DFT results

MACE-MPA-0 (machine-learned potential) gives Ca2AgSbS4 (space group #74) (Imma ordering, 46% unlike pairs) a volume of 22.8 Å³ per atom.
HSE06 predicts that Au6Sn5 (space group #15) (+0.75% isotropic strain within the (001) plane) has a calculated band gap of 0.00 eV.